Computed values

BiInCsH [P3m1, trigonal] / MVS / computed VBM–CBM gap 1.11 eV
Pd2CuIn [I4/mmm] / PBEsol / single-crystal elastic constant C13 147.6 GPa / single-crystal elastic constant C33 200.2 GPa / single-crystal elastic constant C44 80.20 GPa / Voigt-Reuss-Hill Poisson ratio ν_VRH 0.353 / longitudinal wave speed c_L in a polycrystal 4.645 km/s / polycrystalline transverse sound velocity 2.213 km/s
Cu2PtCo(110) [P4mm, tetragonal], 3.8 Å film / HSE06 / density of states within about 0.2 eV of the Fermi energy 0.288 states/eV per atom / maximum atom-resolved spin moment 2.417 μ_B
AlNaP2S6 [Fdd2, orthorhombic], neutral vacancy on the S sublattice (VS) (site 1 of 3), 40-atom cell, from the pure elements / LDA (remark: doubtful: it includes the strain energy of another functional's geometry) / defect formation energy 1.41 eV
ScPt4Al3 [R-3m] / r²SCAN / a-axis length 4.279 Å / c lattice constant 23.70 Å
SnAgBaNaSe4(100) [I-4, tetragonal], 7.4 Å film / PBEsol / ionization potential (IP) 5.42 eV
Zr3GeN [Cmcm, orthorhombic] / mBEEF / density of states within about 0.4 eV of the Fermi energy 0.444 states/eV per atom
Sn3ZrS8 [P3m1, trigonal] / rVV10 / Voigt–Reuss–Hill shear modulus 20.56 GPa / aggregate Young's modulus Y (VRH) 51.97 GPa / single-crystal elastic constant C11 118.6 GPa / single-crystal elastic constant C12 31.29 GPa